A Ta substitutional on Zr (TaZr) in trigonal Bi2ZrHf3P2 (P3m1) (sublattice concentration 1/4) was studied in rev-vdW-DF2, where its density of electronic states g(E) within roughly 0.4 eV on either side of the Fermi level equals 0.288 states/eV per atom.
C15 Co2Ti was studied in DFT (PBEsol), where its density of electronic states g(E) within roughly 0.4 eV on either side of the Fermi level equals 1.393 states/eV per atom.
orthorhombic MoW2ZrSe8 (Pmm2) was studied in r2SCAN+D3(BJ), where its density of electronic states g(E) within roughly 0.4 eV on either side of the Fermi level equals 0.264 states/eV per atom.
Within DFT (PBEsol), a neutral Ba vacancy (site 1 of 4) in Ba8SrPt4 (P-1) (26-atom cell) is found to have a density of electronic states g(E) within roughly 0.4 eV on either side of the Fermi level of 0.703 states/eV per atom.